Simulation summary

Task: estimate the PET-OMat-S (machine-learned potential) result for NiRhSi₄ (R-3m).
Answer: incompressibility 153 GPa

Q: What does PBEsol give for MnFeInGa (Pmmm)?
A: The incompressibility is 128 GPa.